DFT results

a-Si₃N₄ surface bearing 4.3 NH₂ groups and 4.3 NH groups per nm², MoCl5 adsorbed on a full inhibitor layer of butyltrihydroxysilane (bound by Si(nBu)(OH)3 + NH2* → SiC4H11O3* + NH3; 3.4 per nm²), 1.16 nm² periodic slab model
functional: transition-state theory on HSE06-D3(BJ)//r2SCAN+rVV10
remark: not checked against measurements; its electronic state is in doubt; one patch of a glass that a learned potential made; the slab has a lower form; with estimated vibrations
log10[k_des,mol (s⁻¹)] at 250 °C: 11.4
log10[k_des,mol (s⁻¹)] at 400 °C: 12.6